Calculated properties

crystal	theory	remark	spin moment of Cu [μB]
green phase BaTm2CuO5	PBE+D3	4f moments left out	0.54